DFT results

silicon carbodiimide nitride (Aea2), Gd substituting for Si by HSE (remark: not checked against measurements) -> zero phonon line (electron capture at charge 0) 4.94 eV, relaxation energy (electron capture at charge 0) 1.05 eV, mean phonon energy (electron capture at charge 0) 91 meV, classical barrier to nonradiative capture (electron capture at charge 0) 3.60 eV, emission peak if radiative (electron capture at charge 0) 3.89 eV, emission width at 300 K (electron capture at charge 0) 0.75 eV
zinc-blende ZnSe (F-43m), C substituting for Zn by HSE -> zero phonon line (hole capture at charge 0) 1.48 eV, relaxation energy (hole capture at charge 0) 0.77 eV, mean phonon energy (hole capture at charge 0) 20 meV, lower bound on the Huang Rhys factor (hole capture at charge 0) 39.0, classical barrier to nonradiative capture (hole capture at charge 0) 0.17 eV, emission peak if radiative (hole capture at charge 0) 0.72 eV
beta-gallia, Br substituting for O, Wyckoff letter i, multiplicity 4, bonded to 3 Ga, mean bond length 1.91 Å by DD-RSH-CAM (remark: the carriers may be the host's own; a charge may not be stable; this method missed its lab check on levels) -> zero phonon line (electron capture at charge +2) 4.91 eV, relaxation energy (electron capture at charge +2) 1.19 eV, mean phonon energy (electron capture at charge +2) 47 meV, lower bound on the Huang Rhys factor (electron capture at charge +2) 25.2, classical barrier to nonradiative capture (electron capture at charge +2) 2.92 eV, emission peak if radiative (electron capture at charge +2) 3.73 eV
aluminum antimonide (F-43m), Cr substituting for Al by r2SCAN+rVV10 with HSE06 band edges (remark: this method missed its lab check on levels) -> zero phonon line (electron capture at charge 0) 0.94 eV, relaxation energy (electron capture at charge 0) 0.14 eV, mean phonon energy (electron capture at charge 0) 29 meV, lower bound on the Huang Rhys factor (electron capture at charge 0) 4.8, classical barrier to nonradiative capture (electron capture at charge 0) 1.15 eV, emission width at 300 K (electron capture at charge 0) 0.21 eV